Simulation summary

Formula, Space group, Case, Method, Density of states within about 0.2 eV of the Fermi level [states/eV per atom]
Au2Cl3, R-3c, at the lattice parameters of Li2Cl3, revPBE, 0.716